Computed values

At the DFT-LDA level, the (001) surface of beta-FeB (Pnma) (6.0 Å film) (remark: doubtful: it includes the strain energy of another functional's geometry) shows a surface energy of 3.4 J/m2.

At the DFT (PBE) level, the (11-20) surface of CuAlTe2 (R-3m) (4.0 Å film) shows a surface energy of 0.0 J/m2.

According to r2SCAN+rVV10, the (100) surface of Ni2Cu3 (C2/m) (7.2 Å film) (remark: doubtful: it includes the strain energy of another functional's geometry) has a surface energy of 2.6 J/m2.

In the lab, SiO2 (amorphous) shows a mean surface energy of 0.26 J/m² (siloxane (Si-O-Si) surface). According to SevenNet-0+D3(BJ) (machine-learned potential), the (100) surface of low cristobalite (SiO2) (film 7.6 angstroms in thickness) has a surface energy of 0.8 J/m2.

At the DFT (PBEsol) level, the (10-10) surface of Mg2ZnO3 (P-3m1) (5.2 Å film) shows a surface energy of 2.3 J/m2.

At the DFT (PBE) level, the (110) CoCuAl surface (F-43m) (film 5.8 angstroms in thickness) (remark: doubtful: it includes the strain energy of another functional's geometry) shows a surface energy of 1.4 J/m2.

According to SevenNet-l3i5 (machine-learned potential), the (11-20) surface of MgZnSe2 (P3m1) (8.2 Å film) has a surface energy of 0.4 J/m2.

According to SevenNet-0 (machine-learned potential), the (11-20) surface of BaPbSSe (R3m) (4.5 Å film) has a surface energy of 0.3 J/m2.

At the revPBE level, the (100) Nb2AsP surface (Imm2) (film 10.2 angstroms in thickness) (remark: doubtful: it includes the strain energy of another functional's geometry) shows a surface energy of 2.2 J/m2.

At the DFT (PBEsol) level, the (100) Y3Ru surface (Pnma) (film 3.6 angstroms in thickness) shows a surface energy of 1.2 J/m2.

At the MACE-MPA-0 (machine-learned potential) level, the (11-20) Cr3TaCN3 surface (P3m1) (film 6.9 angstroms in thickness) shows a surface energy of 1.7 J/m2.

At the DFT (PBEsol) level, the (100) ZrNiSi2 surface (Pmn2_1) (film 7.7 angstroms in thickness) (remark: doubtful: it includes the strain energy of another functional's geometry) shows a surface energy of 1.6 J/m2.

At the MACE-MPA-0 (machine-learned potential) level, the (100) surface of SrCu2Sb2 (P4/nmm) (9.2 Å film) shows a surface energy of 0.5 J/m2.

According to PET-MAD-S 1.6 (machine-learned potential), the (10-10) ZrV2N3 surface (P-3m1) (film 5.2 angstroms in thickness) has a surface energy of 2.3 J/m2.

According to DFT (PBE), the (100) orthorhombic NiGe surface (film 10.6 angstroms in thickness) (remark: doubtful: it includes the strain energy of another functional's geometry) has a surface energy of 1.7 J/m2.

According to DFT (PBE), the (100) InAlO3 surface (C2/m) (film 18.9 angstroms in thickness) (remark: doubtful: it includes the strain energy of another functional's geometry) has a surface energy of 0.4 J/m2.

According to DFT (PBEsol), the (110) β-GaN surface (film 11.1 angstroms in thickness) has a surface energy of 2.0 J/m2.

At the PW91 level, the (010) V3Ga surface (Cmmm) (film 8.3 angstroms in thickness) shows a surface energy of 1.8 J/m2.

At the DFT (PBE) level, the (010) MnP-type PtSi surface (film 5.4 angstroms in thickness) shows a surface energy of 1.4 J/m2.

At the MACE-MPA-0 (machine-learned potential) level, the (100) HfZrO4 surface (Pmmn) (film 5.3 angstroms in thickness) shows a surface energy of 1.6 J/m2.

At the DFT (PBEsol) level, the (11-20) InAlNSb surface (R3m) (film 7.7 angstroms in thickness) (remark: doubtful: it includes the strain energy of another functional's geometry) shows a surface energy of 0.3 J/m2.

According to PET-OMAD-S (machine-learned potential), the (001) surface of Cu2Sb (P4/nmm) (18.5 Å film) has a surface energy of 0.5 J/m2.

According to DFT (PBEsol), the (100) beta-Ag2Se surface (film 9.0 angstroms in thickness) has a surface energy of 0.3 J/m2.

According to DFT-LDA, the (100) α-KHF2 surface (film 5.5 angstroms in thickness) has a surface energy of 0.3 J/m2.